Calculated properties

RPBE on r2SCAN+rVV10 geometries predicts that one Ag atom on free-standing graphene with a divacancy whose 4 rim atoms are replaced by N and O in turn (remark: not checked against measurements) has a barrier to pass through the sheet from where it lands of 1.49 eV. RPBE on r2SCAN+rVV10 geometries predicts that one Na atom on free-standing monolayer 1H-WS2 with a vacancy of one W and three of its S neighbours (cut from the upper face) (remark: not checked against measurements) has a barrier to pass through the sheet from where it lands (from above) of 1.70 eV and a barrier to pass through the sheet from where it lands (from below) of 1.70 eV. HSE06+rVV10 on r2SCAN+rVV10 geometries predicts that single molybdenum adatom on a suspended pristine graphene membrane (remark: not checked against measurements; assumes that the spin changes freely) has a barrier to pass through the sheet from where it lands of 7.73 eV. HSE06+rVV10 on r2SCAN+rVV10 geometries gives one Ti atom on suspended single-layer 1H-WS₂ with a pair of neighbouring V_S in the upper face (remark: not checked against measurements) a barrier to pass through the sheet from where it lands (from above) of 4.08 eV and a barrier to pass through the sheet from where it lands (from below) of 2.07 eV.